Computed values

When FeB-type titanium monosilicide (-1.5% uniaxial strain parallel to [001]) is calculated with DFT (PBE), the longest Si–X distance (X = first-shell neighbor) is 2.755 Å and the strain averaged over the two transverse directions is 0.344 %.

We ran DFT (PBE) on TiSi2O6 (C2) (-1.2% uniaxial strain parallel to [010]) and found that its longest Si–X distance (X = first-shell neighbor) is 1.636 Å and its strain averaged over the two transverse directions is -0.003 %.

When Co2GeSi (P21) (+0.5% uniaxial strain parallel to [010]) is calculated with DFT (PBE), the longest Si–X distance (X = first-shell neighbor) is 2.847 Å and the strain averaged over the two transverse directions is -0.152 %.

When LaKSiS4 (P21/m) (under biaxial strain of +2.4% in the (001) plane) is calculated with r2SCAN meta-GGA, the longest Si–X distance (X = first-shell neighbor) is 2.132 Å and the out-of-plane strain normal to (001) is -1.361 %.

When PtCeSi2 (Cmcm) (under biaxial strain of +0.5% in the (100) plane) is calculated with DFT (PBE), the longest Si–X distance (X = first-shell neighbor) is 2.449 Å and the out-of-plane strain normal to (100) is -0.455 %.

When SnSi4C2Ge3 (Cm) (under biaxial strain of +1% in the (001) plane) is calculated with r2SCAN meta-GGA, the longest Si–X distance (X = first-shell neighbor) is 2.097 Å and the out-of-plane strain normal to (001) is -0.562 %.

We ran DFT (PBEsol) on Si3GeSn2 (Imm2) (-2% uniaxial strain parallel to [010]) and found that its longest Si–X distance (X = first-shell neighbor) is 2.565 Å and its strain averaged over the two transverse directions is 0.458 %.

We ran rev-vdW-DF2 on Cd2Si2P3I3 (Cm) (at p = 2 GPa) and found that its longest Si–X distance (X = first-shell neighbor) is 2.604 Å and its volume change is -6.205 %.

When GeSiCSn (Cm) (-3% biaxial strain in the (001) plane) is calculated with DFT (PBE), the longest Si–X distance (X = first-shell neighbor) is 2.011 Å and the out-of-plane strain normal to (001) is 2.277 %.

We ran r2SCAN meta-GGA on forsterite (magnesium orthosilicate) (+1.6% uniaxial strain parallel to [100]) and found that its longest Si–X distance (X = first-shell neighbor) is 1.661 Å and its strain averaged over the two transverse directions is -0.322 %.

When NbTiSi4 (Pmma) (under biaxial strain of -1.5% in the (001) plane) is calculated with r2SCAN meta-GGA, the longest Si–X distance (X = first-shell neighbor) is 3.140 Å and the out-of-plane strain normal to (001) is 1.059 %.

We ran DFT (PBEsol) on GeSi3O8 (C2) (at 8 GPa) and found that its longest Si–X distance (X = first-shell neighbor) is 1.627 Å and its volume change is -23.62 %.

When Sn3Ge3Si2 (Pmm2) (+1% uniaxial strain parallel to [010]) is calculated with DFT (PBEsol), the longest Si–X distance (X = first-shell neighbor) is 2.601 Å and the strain averaged over the two transverse directions is -0.234 %.

When SnSiGe2O8 (P-1) (+0.5% biaxial strain in the (001) plane) is calculated with r2SCAN meta-GGA, the longest Si–X distance (X = first-shell neighbor) is 1.844 Å and the out-of-plane strain normal to (001) is -0.340 %.

When SiMo4Ge7 (Pm) (under biaxial strain of +1% in the (001) plane) is calculated with DFT (PBEsol), the longest Si–X distance (X = first-shell neighbor) is 2.675 Å and the out-of-plane strain normal to (001) is -0.509 %.

When Sn2GeSi7 (Cm) (under biaxial strain of +2% in the (010) plane) is calculated with DFT (PBE), the longest Si–X distance (X = first-shell neighbor) is 2.660 Å and the out-of-plane strain normal to (010) is -0.855 %.

When NiZrSi2 (Pmn21) (under biaxial strain of +0.8% in the (001) plane) is calculated with DFT (PBE), the longest Si–X distance (X = first-shell neighbor) is 2.971 Å and the out-of-plane strain normal to (001) is -0.614 %.

We ran r2SCAN meta-GGA on coesite (silica) (under biaxial strain of +1.5% in the (001) plane) and found that its longest Si–X distance (X = first-shell neighbor) is 1.629 Å and its out-of-plane strain normal to (001) is -0.806 %.

We ran r2SCAN meta-GGA on TiZrSi4 (F222) and found that its longest Si–X distance (X = first-shell neighbor) is 3.316 Å.

When Ge3Si3N8 (Pm) (-0.75% uniaxial strain parallel to [010]) is calculated with DFT (PBEsol), the longest Si–X distance (X = first-shell neighbor) is 1.764 Å and the strain averaged over the two transverse directions is 0.154 %.

We ran DFT (PBEsol) on CSi2N4 (P21/m) (-1% uniaxial strain parallel to [010]) and found that its longest Si–X distance (X = first-shell neighbor) is 1.750 Å and its strain averaged over the two transverse directions is 0.141 %.

We ran DFT (PBEsol) on PdTiSi2 (Pmn21) (-1% uniaxial strain parallel to [001]) and found that its longest Si–X distance (X = first-shell neighbor) is 3.231 Å and its strain averaged over the two transverse directions is 0.325 %.

We ran DFT (PBE) on NiPt3Si4 (Pm) (under biaxial strain of +2% in the (001) plane) and found that its longest Si–X distance (X = first-shell neighbor) is 2.806 Å and its out-of-plane strain normal to (001) is -1.882 %.

When NiPdPt2Si4 (Pm) (under biaxial strain of +1.2% in the (100) plane) is calculated with DFT (PBE), the longest Si–X distance (X = first-shell neighbor) is 2.897 Å and the out-of-plane strain normal to (100) is -0.920 %.

We ran DFT (PBEsol) on VTaTi2Ge2Si6 (C2) (-3% uniaxial strain parallel to [010]) and found that its longest Si–X distance (X = first-shell neighbor) is 3.238 Å and its strain averaged over the two transverse directions is 0.309 %.

When MnP-type nickel monosilicide (Pnma) (under biaxial strain of -2% in the (001) plane) is calculated with DFT (PBE), the longest Si–X distance (X = first-shell neighbor) is 2.623 Å and the out-of-plane strain normal to (001) is 2.117 %.

When Ti2NbSi2Ge (P2/m) (under biaxial strain of +1.5% in the (001) plane) is calculated with r2SCAN meta-GGA, the longest Si–X distance (X = first-shell neighbor) is 3.103 Å and the out-of-plane strain normal to (001) is -1.511 %.

We ran DFT (PBE) on TaZr2TiSi4 (Pmm2) (+0.8% uniaxial strain parallel to [010]) and found that its longest Si–X distance (X = first-shell neighbor) is 3.094 Å and its strain averaged over the two transverse directions is -0.361 %.

We ran DFT (PBE) on WGeSiO6 (P2) (under biaxial strain of -2% in the (001) plane) and found that its longest Si–X distance (X = first-shell neighbor) is 1.637 Å and its out-of-plane strain normal to (001) is 1.493 %.

We ran DFT (PBE) on SnGeSi (Cm) (under biaxial strain of -0.8% in the (001) plane) and found that its longest Si–X distance (X = first-shell neighbor) is 2.621 Å and its out-of-plane strain normal to (001) is 0.478 %.

We ran DFT (PBEsol) on orthorhombic TiNiSi (Pnma) (+3% biaxial strain in the (001) plane) and found that its longest Si–X distance (X = first-shell neighbor) is 2.667 Å and its out-of-plane strain normal to (001) is -1.983 %.

We ran r2SCAN meta-GGA on SnGeSi2O8 (C2) (+1% biaxial strain in the (010) plane) and found that its longest Si–X distance (X = first-shell neighbor) is 1.627 Å and its out-of-plane strain normal to (010) is -0.414 %.